Simulation summary

* Si₂CN₄ in Aea2, P_C center, with the pure elements as reservoirs: r2SCAN with HSE06 band edges + a polaron self-interaction correction (remark: not converged with the cell's size; not checked against measurements) ΔHf (EF = E_VBM + Eg/2) 0.63 eV, favored charge state for the Fermi level at the gap center 0.00 e
* cubic SrTiO₃, Al_Sr center, with the pure elements as reservoirs: r2SCAN with HSE06 band edges (remark: not checked against measurements) ΔHf (EF = E_VBM + Eg/2) 1.48 eV, favored charge state for the Fermi level at the gap center 1 e
* α-Si₃N₄, Asᵢ center, in the growth that favours it most, with chemical potentials relative to the elements of 0 eV for As: r2SCAN with HSE06 band edges (remark: a lower state may be missing; not checked against measurements) ΔHf (EF = E_VBM + Eg/2) 5.73 eV
* 2H-WS₂ in P6₃/mmc, K_W center, with the pure elements as reservoirs: rev-vdW-DF2 with HSE06 band edges (remark: not converged with the cell's size; not checked against measurements) ΔHf (EF = E_VBM + Eg/2) 6.36 eV, favored charge state for the Fermi level at the gap center -1 e
* GaAs, Sb_Ga center, with the pure elements as reservoirs: r2SCAN with HSE06 band edges (remark: not checked against measurements) ΔHf (EF = E_VBM + Eg/2) 2.53 eV, favored charge state for the Fermi level at the gap center 1 e
* indium aluminum nitride (InAl₇N₈) in Cm, monoclinic, Er-on-In substitution, ordered compound, μi set to the pure elements: r2SCAN with HSE06 band edges (remark: the guest's 4f shell is frozen; not checked against measurements) ΔHf (EF = E_VBM + Eg/2) -2.23 eV, favored charge state for the Fermi level at the gap center 0.00 e
* C in Fd3̄m, Mnᵢ center, with the pure elements as reservoirs: rev-vdW-DF2 with HSE06 band edges (remark: a lower state may be missing; not checked against measurements) ΔHf (EF = E_VBM + Eg/2) 14.27 eV, favored charge state for the Fermi level at the gap center 0.00 e
* wurtzite ZnO in P63mc, Ga on Zn's site, with the pure elements as reservoirs: HSE06 hybrid DFT (remark: not checked against measurements) ΔHf (EF = E_VBM + Eg/2) -1.84 eV, favored charge state for the Fermi level at the gap center 1 e, formation energy in the +1 charge state with the Fermi level at the valence band maximum -3.11 eV
* m-HfO₂, Br_O center, on the 4e site with 3 Hf + 1 O neighbours at a mean 2.19 Å, with the pure elements as reservoirs: r2SCAN with HSE06 band edges (remark: not converged with the cell's size; not checked against measurements) ΔHf (EF = E_VBM + Eg/2) 5.90 eV, favored charge state for the Fermi level at the gap center 1 e
* InN, Y_In center, with the pure elements as reservoirs: rev-vdW-DF2 with HSE06 band edges (remark: an unsure finite-size correction; not checked against measurements) ΔHf (EF = E_VBM + Eg/2) -3.09 eV, favored charge state for the Fermi level at the gap center 0.00 e
* α-Ga2O3 in R-3c, Ta on Ga's site, with the pure elements as reservoirs: r2SCAN with HSE06 band edges (remark: not checked against measurements) ΔHf (EF = E_VBM + Eg/2) -3.78 eV, favored charge state for the Fermi level at the gap center 2 e
* trigonal Te in P3121, As on Te's site, with the pure elements as reservoirs: rev-vdW-DF2 with HSE06 band edges (remark: an unsure finite-size correction; not checked against measurements) ΔHf (EF = E_VBM + Eg/2) 0.35 eV, favored charge state for the Fermi level at the gap center -1 e
* CaF₂ in Fm3̄m, Wᵢ center, with the pure elements as reservoirs: HSE06 hybrid DFT (remark: a lower state may be missing; a hybrid suits this metal reservoir poorly; not checked against measurements) ΔHf (EF = E_VBM + Eg/2) 6.16 eV, favored charge state for the Fermi level at the gap center 3 e, formation energy in the +4 charge state with the Fermi level at the valence band maximum -11.59 eV, formation energy in the +3 charge state with the Fermi level at the valence band maximum -8.01 eV, formation energy in the +2 charge state with the Fermi level at the valence band maximum -3.27 eV, formation energy in the +1 charge state with the Fermi level at the valence band maximum 4.08 eV
* wurtzite AlN in P63mc, interstitial Cl, with the pure elements as reservoirs: r2SCAN with HSE06 band edges (remark: a lower state may be missing; not converged with the cell's size; not checked against measurements) ΔHf (EF = E_VBM + Eg/2) 7.02 eV, favored charge state for the Fermi level at the gap center 1 e
* 3C-SiC, Gd_Si center, with the pure elements as reservoirs: rev-vdW-DF2 with HSE06 band edges (remark: not converged with the cell's size; the guest's 4f shell is frozen; not checked against measurements) ΔHf (EF = E_VBM + Eg/2) 4.93 eV, favored charge state for the Fermi level at the gap center -1 e
* 2H-WSe₂ in P6₃/mmc, Hf_W center, with the pure elements as reservoirs: rev-vdW-DF2 with HSE06 band edges (remark: not checked against measurements) ΔHf (EF = E_VBM + Eg/2) -1.30 eV, favored charge state for the Fermi level at the gap center -2 e
* hawleyite (CdS), Taᵢ center, with the pure elements as reservoirs: r2SCAN with HSE06 band edges (remark: a lower state may be missing; an unsure finite-size correction; not checked against measurements) ΔHf (EF = E_VBM + Eg/2) 2.45 eV, favored charge state for the Fermi level at the gap center 3 e
* α-As₂Te₃, P_Te center, on the 4i site with 3 As neighbours at a mean 2.80 Å, with the pure elements as reservoirs: HSE06 hybrid DFT (remark: not checked against measurements) ΔHf (EF = E_VBM + Eg/2) 0.64 eV, favored charge state for the Fermi level at the gap center -1 e, formation energy in the -1 charge state with the Fermi level at the valence band maximum 1.02 eV
* cristobalite-like GeSe₂ in I4̄2d, Clᵢ center, with the pure elements as reservoirs: rev-vdW-DF2 with HSE06 band edges (remark: a lower state may be missing; not checked against measurements) ΔHf (EF = E_VBM + Eg/2) 0.52 eV, favored charge state for the Fermi level at the gap center 1 e
* molybdenite (MoS₂) in P6₃/mmc, Mnᵢ center, with the pure elements as reservoirs: rev-vdW-DF2 with HSE06 band edges (remark: a lower state may be missing; not checked against measurements) ΔHf (EF = E_VBM + Eg/2) 1.43 eV, favored charge state for the Fermi level at the gap center 2 e
* GeAsSe in Pnna, Si_Se center, with the pure elements as reservoirs: rev-vdW-DF2 with HSE06 band edges (remark: not checked against measurements) ΔHf (EF = E_VBM + Eg/2) 1.97 eV, favored charge state for the Fermi level at the gap center 0.00 e
* zinc-blende AlAs in F-43m, Mg on Al's site, with the pure elements as reservoirs: r2SCAN with HSE06 band edges (remark: not checked against measurements) ΔHf (EF = E_VBM + Eg/2) 0.39 eV, favored charge state for the Fermi level at the gap center -1 e
* WO₃ in P2₁/c, Cl_O center, on the 4e site with 2 W neighbours at a mean 1.97 Å, with the pure elements as reservoirs: r2SCAN with HSE06 band edges (remark: not converged with the cell's size; not checked against measurements) ΔHf (EF = E_VBM + Eg/2) 1.03 eV, favored charge state for the Fermi level at the gap center 1 e
* wurtzite GaN in P63mc, Cd on Ga's site, with the pure elements as reservoirs: HSE06 hybrid DFT (remark: not checked against measurements) ΔHf (EF = E_VBM + Eg/2) 3.44 eV, favored charge state for the Fermi level at the gap center -1 e, formation energy in the 0 charge state with the Fermi level at the valence band maximum 4.54 eV, formation energy in the -1 charge state with the Fermi level at the valence band maximum 5.04 eV
* MgO, Hf_Mg center, with the pure elements as reservoirs: rev-vdW-DF2 with HSE06 band edges (remark: not checked against measurements) ΔHf (EF = E_VBM + Eg/2) -0.34 eV, favored charge state for the Fermi level at the gap center 2 e
* Cu₂O in Pn3̄m, Mg_Cu center, with the pure elements as reservoirs: r2SCAN with HSE06 band edges (remark: not checked against measurements) ΔHf (EF = E_VBM + Eg/2) -1.78 eV, favored charge state for the Fermi level at the gap center 1 e
* As₂Se₃ in C2/m, Cr_As center, on the 4i site with 6 Se neighbours at a mean 2.68 Å, with the pure elements as reservoirs: rev-vdW-DF2 with HSE06 band edges (remark: not checked against measurements) ΔHf (EF = E_VBM + Eg/2) -1.12 eV, favored charge state for the Fermi level at the gap center 0.00 e
* rutile GeO₂, As_Ge center, with the pure elements as reservoirs: r2SCAN with HSE06 band edges (remark: not checked against measurements) ΔHf (EF = E_VBM + Eg/2) 1.62 eV, favored charge state for the Fermi level at the gap center 1 e
* rutile SnO₂ in P4₂/mnm, Taᵢ center, with the pure elements as reservoirs: HSE06 hybrid DFT (remark: a lower state may be missing; an unsure finite-size correction; a hybrid suits this metal reservoir poorly; not checked against measurements) ΔHf (EF = E_VBM + Eg/2) -3.94 eV, favored charge state for the Fermi level at the gap center 5 e, formation energy in the +5 charge state with the Fermi level at the valence band maximum -11.10 eV
* rhombohedral BaTiO₃, Al_Ti center, with the pure elements as reservoirs: HSE06 hybrid DFT (remark: a hybrid suits this metal reservoir poorly; not checked against measurements) ΔHf (EF = E_VBM + Eg/2) 2.51 eV, favored charge state for the Fermi level at the gap center -1 e, formation energy in the +1 charge state with the Fermi level at the valence band maximum 2.71 eV, formation energy in the -1 charge state with the Fermi level at the valence band maximum 4.66 eV
* ZrO₂ in Pca2₁, Sr_Zr center, with the pure elements as reservoirs: rev-vdW-DF2 with HSE06 band edges (remark: not checked against measurements) ΔHf (EF = E_VBM + Eg/2) 3.63 eV, favored charge state for the Fermi level at the gap center -2 e
* rutile TiO₂ in P4₂/mnm, Cᵢ center, with the pure elements as reservoirs: r2SCAN with HSE06 band edges (remark: a lower state may be missing; not checked against measurements) ΔHf (EF = E_VBM + Eg/2) -0.93 eV, favored charge state for the Fermi level at the gap center 4 e